| Crystal | Space group | Case | Theory | Remark | Result |
|---|---|---|---|---|---|
| TiIrSi2 | No. 26 | - | LDA+SOC | - | density of states within about 0.2 eV of the Fermi energy 0.619 states/eV per atom |
| rhombohedral Sb | No. 166 | (0001) facet, film 11.1 angstroms in thickness | PW91+SOC | doubtful | density of states within about 0.2 eV of the Fermi energy 0.080 states/eV per atom |
| TiCd | No. 129 | (100) facet, film 7.2 angstroms in thickness | DFT-PBEsol | - | density of states within about 0.2 eV of the Fermi energy 1.339 states/eV per atom |
| Zr2CN | P4/nmm | (100) surface, 8.2 Å film | DFT-PBEsol | - | density of states within about 0.2 eV of the Fermi energy 0.348 states/eV per atom |
| FeB-type TiSi | Pnma | (001) surface, 19.9 Å film | DFT-PBEsol | - | density of states within about 0.2 eV of the Fermi energy 0.590 states/eV per atom |
| NaHg2 | No. 191 | (10-10) facet, film 4.5 angstroms in thickness | DFT-PBE | doubtful | density of states within about 0.2 eV of the Fermi energy 0.298 states/eV per atom |
| C40 TaSi2 | - | (0001) facet, film 6.6 angstroms in thickness | DFT-PBE | - | density of states within about 0.2 eV of the Fermi energy 0.829 states/eV per atom |
| BaMgSi | P4/nmm | (100) surface, 6.9 Å film | rev-vdW-DF2 | - | density of states within about 0.2 eV of the Fermi energy 0.418 states/eV per atom |
| MoCo2B4 | Immm | (001) surface, 12.4 Å film | DFT-PBEsol | - | density of states within about 0.2 eV of the Fermi energy 0.416 states/eV per atom |
| Ca2AgSi | No. 38 | (010) facet, film 7.8 angstroms in thickness | DFT (LDA) | - | density of states within about 0.2 eV of the Fermi energy 0.606 states/eV per atom |
| Ga2AsBi | R3m | - | revPBE | - | density of states within about 0.2 eV of the Fermi energy 0.073 states/eV per atom |
| rock-salt GeC | No. 225 | (001) facet, film 6.5 angstroms in thickness | r2SCAN+D3(BJ) | - | density of states within about 0.2 eV of the Fermi energy 0.422 states/eV per atom |
| rock-salt SnAs | - | (110) facet, film 6.1 angstroms in thickness | DFT-PBE | doubtful | density of states within about 0.2 eV of the Fermi energy 0.700 states/eV per atom |
| W4Ag | No. 69 | - | DFT-PBE | - | density of states within about 0.2 eV of the Fermi energy 0.547 states/eV per atom |
| marcasite FeTe2 | - | (010) facet, film 9.1 angstroms in thickness | DFT (LDA) | doubtful | density of states within about 0.2 eV of the Fermi energy 0.915 states/eV per atom |
| Co | Fm-3m | (110) surface, 8.7 Å film | DFT-PBEsol | - | density of states within about 0.2 eV of the Fermi energy 1.159 states/eV per atom; spin polarization ratio near the Fermi energy -72.73 %; maximum local spin moment 1.879 Bohr magnetons |
| corundum-type Ti2O3 | - | - | DFT (LDA) | doubtful | density of states within about 0.2 eV of the Fermi energy 0.435 states/eV per atom |
| rock-salt InN | No. 225 | (001) facet, film 14.0 angstroms in thickness | DFT-r2SCAN | - | density of states within about 0.2 eV of the Fermi energy 0.110 states/eV per atom |
| IrPtGeSi | No. 31 | (100) facet, film 7.2 angstroms in thickness | vdW-DF2 | - | density of states within about 0.2 eV of the Fermi energy 0.496 states/eV per atom |
| YNi2B2C | No. 139 | (100) facet, film 3.5 angstroms in thickness | DFT-PBE | - | density of states within about 0.2 eV of the Fermi energy 0.578 states/eV per atom |
| WTi3C4 | No. 166 | (11-20) facet, film 7.7 angstroms in thickness | r2SCAN+SOC | - | density of states within about 0.2 eV of the Fermi energy 0.337 states/eV per atom |
| MnP-type NiSi | - | - | DFT-r2SCAN | - | density of states within about 0.2 eV of the Fermi energy 0.244 states/eV per atom |
| MoGeO4 | No. 65 | (010) facet, film 10.1 angstroms in thickness | AM05 | not the ground state | density of states within about 0.2 eV of the Fermi energy 0.501 states/eV per atom; spin polarization ratio near the Fermi energy 17.24 %; maximum local spin moment 0.931 Bohr magnetons |
| TiMo | No. 67 | (010) facet, film 9.1 angstroms in thickness | DFT (LDA) | - | density of states within about 0.2 eV of the Fermi energy 1.428 states/eV per atom |